Simulation summary

[DFT (r2SCAN)] C (#227), C_i-H_i complex, charge -1, Cs symmetry, local vibrational mode: the highest of 7 found about its light atoms, mainly a stretch of C-H: harmonic frequency ω = 3796 cm-1, harmonic frequency with the defect's H replaced by D = 2770 cm-1, harmonic vibrational wavenumber after ¹²C → ¹³C isotopic substitution of the defect's C = 3787 cm-1
[r²SCAN+rVV10] H/Si(110) (H-capped everywhere but the reacting site), band of the bend of SiH bonded to Ge and two Si (2 modes per cell) at the reacting site before the step SiH2Cl2(g) → SiH2Cl* + Cl* (at two bonded surface atoms (bare Ge and bare Ge)), cell area 1.3 nm²: harmonic freq. (intensity-weighted avg.) = 614 cm-1, harmonic frequency with H replaced by D = 454 cm-1
[rev-vdW-DF2] β-Si3N4(0001) (NH2: 6.0 nm⁻², NH: 6.0 nm⁻²), band of the rock of CH3 bonded to N (mixed with the rock of CH3 bonded to C; the lower in wavenumber of 2 such; 5 modes per cell) at the reacting site after the step N-H* + Hf(NEtMe)4 → N-Hf(NEtMe)3* + HNEtMe, cell area 1.5 nm² (remark: such values missed their lab check in r2SCAN+rVV10; the product may have lower forms): harmonic freq. (intensity-weighted avg.) = 1081 cm-1
[rev-vdW-DF2] α-cristobalite SiO2(101) slab bearing 4.9 single silanols (≡Si-OH) per square nanometer of surface, band of the rock of CH3 bonded to N (mixed with the antisymmetric deformation of CH3 bonded to N; the highest in wavenumber of 3 such; one mode per cell) at the reacting site after the step O-H* + Mo(NtBu)2(NMe2)2 → O-Mo(NtBu)2(NMe2)* + HNMe2, cell area 1.6 nm² (remark: such values missed their lab check in r2SCAN+rVV10; the product may have lower forms): harmonic frequency ω = 1240 cm-1
[DFT (PBEsol)] α-Al2O3(0001) (hydroxylated, bridging OH: 15.3 nm⁻²), band of the bend of OH bonded to two Al (mixed with the bend of OH bonded to two Al and Hf; the 2nd highest in wavenumber of 3 such; one mode per cell) at the reacting site after the step O-H* + Hf(OMe)4 → O-Hf(OMe)3* + MeOH, cell area 1.4 nm² (remark: such values missed their lab check in r2SCAN+rVV10; the product may have lower forms): harmonic frequency ω = 1063 cm-1
[PBEsol at r²SCAN's lattice] 4H-SiC (P63mc), P on Si's site next to interstitial C, 4H polytype, charge +1, Cs symmetry, local vibrational mode: the 2nd highest of 4, mainly a stretch of C-P (remark: the ground state's spin is unsure): harmonic frequency ω = 1010 cm-1
[HSE06 at r²SCAN's lattice] InGaZnO4 (#10), N_O-Vac_O complex, Ga and Zn ordered in rows, charge -1, C1 symmetry, local vibrational mode: the only one, mainly a stretch of Ga-N (remark: its lab check passed, but had no case like this): harmonic frequency ω = 759 cm-1
[DFT (r2SCAN)] AlAs, H_i defect, charge +1, Cs but nearly C3v symmetry, local vibrational mode: the 5th highest of 6, a bend or wag of H across its bonds to As and Al, in a phonon gap (remark: its lab check passed, but had no case like this): harmonic frequency ω = 263 cm-1
[DFT (PBEsol)] AlN(0001) covered by 3/4 ML NH2 + 1/4 ML NH3 at Al atop sites, band of the torsion of NH2 bonded to Al (mixed with the wag of NH2 bonded to Al; the higher in wavenumber of 2 such; one mode per cell), cell area 1.0 nm² (remark: the slab has an unscreened polarization field): harmonic frequency ω = 609 cm-1
[DFT (PBEsol)] hydroxylated monoclinic HfO2(-111) slab carrying 2.3 bridging and 2.3 terminal OH groups per square nanometer, band of the symmetric C-H stretch of CH2 bonded to C and S (one mode per cell) at the reacting site after the step OH* + EtSH → SEt* + H2O, cell area 1.3 nm² (remark: such values missed their lab check in r2SCAN+rVV10; the product may have lower forms): harmonic frequency ω = 2967 cm-1
[r²SCAN+rVV10] otherwise H-covered Ge(110), band of the Ge-H stretch of GeH bonded to three Ge (3 modes per cell) at the reacting site after the step H2S(g) → SH* + H* (at two bonded surface atoms (bare Ge and bare Ge)), 1.4 nm² cell (remark: the product may have lower forms): harmonic freq. (intensity-weighted avg.) = 2055 cm-1, band position with Morse anharmonic correction = 1974 cm-1, harmonic frequency with H replaced by D = 1463 cm-1
[HSE06 at r²SCAN's lattice] m-ZrO2, Sc_Zr-H_i complex, charge 0, C1 symmetry, local vibrational mode: the 2nd highest of 3, a bend or wag of H across its bond to O: harmonic frequency ω = 971 cm-1